At the DFT (r2SCAN) level, O5SiV2 (I4_1/amd) (-1.5% uniaxial strain along [001]) shows a volume of 11 Å³ per atom. At the optB86b-vdW level, InSSc3 (Pm-3m) shows a volume of 22 Å³ per atom. At the DFT (r2SCAN) level, K2Ca2AsP (P-4m2) shows a density of 2.298 g/cm³, a mean distance to the nearest neighbour of 3.130 Å, a lattice constant a of 5.130 Å, a lattice constant c of 7.258 Å and a mean distance from the Ca site to its 10 nearest neighbours of 3.433 Å. At the DFT (r2SCAN) level, GeHf2O8Si (I-4m2) shows a formation energy of -3.2 eV per atom. At the DFT (PBEsol) level, In4Mn (Im-3m) shows a volume of 23 Å³ per atom. According to DFT (PBEsol), CaMgSi (F-43m) (remark: doubtful) has a static dielectric constant of 17. At the PET-MAD-S 1.6 (machine-learned potential) level, Pd2Ti3 (I4/mmm) shows a lowest optical phonon at the zone centre (negative if imaginary) of 109.8 cm⁻¹. According to r2SCAN+rVV10, NiAu2In4 (R-3m) has a calculated band gap of 0.0 eV. According to HISS, B2O4Zn (C2/c) has a transverse speed of sound in a polycrystal of 3.909 km/s and an elastic Debye temperature of 645.3 K. According to DFT (PBEsol), AlGaIn2S4 (C2) has a calculated smallest direct gap of 1.525 eV. According to DFT (r2SCAN), As2O8SrZr (C2/m) (at 12 GPa) has a volume of 12 Å³ per atom. At the r2SCAN+rVV10 level, BiClO2Sn (I4mm) shows a hole mass (harmonic mean over directions) of 2.475 m_e. According to r2SCAN+D3(BJ), Zn2SnO4 (Imma) has a formation energy of -1.6 eV per atom. At the DFT (PBEsol) level, CuHfPdSi2 (I-4m2) shows a calculated band gap of 0.0 eV. According to hybrid DFT (HSE06), As2Mn (Pnnm) (remark: doubtful: the cell isn't fully relaxed) has a formation energy of 0.1 eV per atom. At the r2SCAN+rVV10 level, Co2InTi (Fm-3m) (remark: doubtful) shows a volume of 14 Å³ per atom. At the PBEsol+DMFT level, Co2MnSn (Fm-3m) shows a largest lasting moment of a d shell in the paramagnet of 3.561 μB and a largest instantaneous moment of a d shell of 3.709 μB. At the r2SCAN+rVV10 level, Ge2In2STe4 (P-3m1) shows a density of states within about 0.2 eV of the Fermi level of 0.123 states/eV per atom. At the WC level, BaSnS2 (P21/m) shows a calculated band gap of 0.8 eV. Measurements on BaSnS2 (monoclinic, P21/c) find a band gap of 2.4 eV. According to vdW-DF-cx, NbO6Sr2Y (C2/m) (remark: doubtful: it includes the strain energy of another functional's geometry) has a formation energy of -3.4 eV per atom. At the r2SCAN+D3(BJ) level, Ag2Li2S4Ti (I-42m) shows a calculated band gap of 1.7 eV. At the hybrid DFT (HSE06) level, Al4AsBiSb2 (R3m) shows a volume of 28 Å³ per atom. At the SevenNet-l3i5 (machine-learned potential) level, BiCs2PSr2 (P4mm) (+1.5% biaxial strain in the (100) plane) shows an energy relative to the unstrained cell of 2.247 meV/atom and a mean in-plane stress, positive in tension of 0.501 GPa. At the PET-OMat-S (machine-learned potential) level, AsIn4Sb3 (Pmm2) (-2% biaxial strain in the (001) plane) shows a lowest optical phonon at the zone centre (negative if imaginary) of 33.88 cm⁻¹.